DFT results

Within MEAM (force field), the (001) surface of Co8Cu (I4/mmm) (7.0 Å film) is found to have an E$_{surf}$ of 2.1 J/m^2.
Within r²SCAN+SOC, a neutral Rb vacancy in Rb2KCu3As2 (R-3m) (32-atom cell, from the pure elements) is found to have a formation energy of 1.4 eV.
Within hybrid DFT (HSE06), a neutral Pb vacancy in CsPbIrH6 (P3m1) (72-atom cell, from the pure elements) (remark: doubtful: it includes the strain energy of another functional's geometry) is found to have a formation energy of 2.4 eV.
Within r²SCAN+rVV10, a neutral Sr vacancy in Sr2CaZn9 (C2/m) (36-atom cell, from the pure elements) is found to have a formation energy of 1.5 eV.
A neutral O vacancy (site 2 of 4) in HfVSi2O7 (C2) (33-atom cell) was studied in hybrid DFT (HSE06), where its theoretical widest gap in the density of states around E$_F$ equals 3.236 eV, its theoretical electronic gap between occupied and empty levels equals 3.236 eV, its cell spin magnetic moment equals 9 μB and its maximum local spin moment equals 2.441 μB.
In substituting for Ag (11-fold site) in La2Ag3Cu2 (C2/m) (1 in 12) was studied in DFT (r2SCAN), where its ΔE$_{sub}$ equals -0.4 eV.
Within hybrid DFT (HSE06), nitrogen at the oxygen position (site 2 of 5) in LuScHfO$_5$ (Cmc2$_1$, no. 36) (1 in every 20 substituted) is found to have a ΔE$_{sub}$ of 5.8 eV.
A neutral missing nitrogen atom (site 1 of 8) in ScAlN$_2$ (Pm, no. 6) (32-site supercell, all Δμ = 0 relative to the elemental phases) was studied in r²SCAN+D3(BJ) (remark: doubtful: it includes the strain energy of another functional's geometry), where its formation energy equals 5.3 eV.
LaCeCuO4 (Cmcm) was studied in MACE-MPA-0 (machine-learned potential) (remark: doubtful: the cell and its end members may not have kept one structure), where its La$_2$CuO$_4$–Ce$_2$CuO$_4$ mixing energy (I4/mmm endmembers as reference) equals -43.85 meV per atom.
The (101) surface of Ca4SnP (P4/mmm) (4.1 Å film) was studied in DFT (r2SCAN), where its DOS within ~0.2 eV of E$_F$ equals 0.651 states/eV per atom.
Within DFT (r2SCAN), a film with its surfaces parallel to the (100) planes of Ti$_2$Pd$_2$Ag (~15 Å thick, indexed on the ordered crystal's axes, outermost Pd replaced by Cu) is found to have a magnetic moment per atom of 0.2 μB per atom.
Within PET-OMAD-S (machine-learned potential), K substituting for Sr in Sr2Pd3GaGe4 (C222) (1 in 6) is found to have a ΔE$_{sub}$ of 1.8 eV.
NbVW (Imma) was studied in r²SCAN+SOC, where its DOS within ~0.4 eV of E$_F$ equals 0.523 states/eV per atom.
Within PBEsol+U, the (100) surface of BaMnAs2O8 (C2/m) (8.1 Å film) (remark: not the ground state) is found to have an electron affinity of 6.3 eV.
Within DFT (r2SCAN), TiNb$_5$Ta$_2$C$_6$ (Amm2, no. 38) is found to have a theoretical band gap of 0.0 eV.
TiSn$_2$S$_6$ (P-31m, no. 162) was studied in LDA (VWN), where its DOS within ~0.4 eV of E$_F$ equals 0.287 states/eV per atom.
the Ga$_4$AlP$_3$Sb$_2$(010) surface (Cm, no. 8) (d$_{slab}$ = 4.0 Å) was studied in hybrid DFT (HSE06), where its E$_{surf}$ equals 0.5 J/m^2.
TiVAl$_2$ (P4/mmm, no. 123) was studied in DFT (r2SCAN), where its DOS within ~0.2 eV of E$_F$ equals 0.623 states/eV per atom and its Fermi-surface average of v$_F$ equals 3.568 10⁵ m/s.
Within DFT (r2SCAN), zirconium at the titanium position in TiTaN (P3m1, no. 156) (Zr doping level: 25%) is found to have a DOS within ~0.4 eV of E$_F$ of 0.306 states/eV per atom.
Within rVV10, a two-dimensional crystal of NpI$_3$ (Cmcm, no. 63) (1-layer) is found to have an avg. NN distance r$_{NN}$ of 3.218 angstrom, an out-of-plane distance between the outermost atoms of 5.007 angstrom, an a-axis lattice constant of 4.310 angstrom and a length of lattice vector b of 10.02 angstrom.
Lanthanum at the scandium position in pyrochlore Sc$_2$Si$_2$O$_7$ (1 in every 8 substituted) was studied in DFT (r2SCAN), where its a-axis lattice constant equals 9.401 angstrom, its average of the 2 shortest interatomic distances from the doping site equals 2.272 angstrom and its change in average atomic volume equals 3.282 %.
the Mg$_5$Zn$_4$(100) surface (I4/mmm, no. 139) (d$_{slab}$ = 17.5 Å) was studied in HSEsol (remark: doubtful: it includes the strain energy of another functional's geometry), where its E$_{surf}$ equals 0.8 J/m^2.
the Ba$_4$Zn$_2$In(10-11) surface (R-3m, no. 166) (d$_{slab}$ = 9.8 Å) was studied in hybrid DFT (HSE06), where its theoretical band gap equals 0.0 eV.
Within DFT-PBEsol, Al substituting for Ge in HfGe (Fm-3m) (1 in 16) is found to have a ΔE$_{sub}$ of 1.7 eV.